| Compound | Case | Theory | Zr–As distance to the 4 nearest As neighbors [Å] | Radial force constant k$_{r}$ between Zr and each of its 4 nearest As neighbours [eV/Å²] |
|---|---|---|---|---|
| cubic gallium monoarsenide | zirconium substitutional on gallium, neutral charge state with 1 unpaired electron | r²SCAN | 2.61 | 8.0 |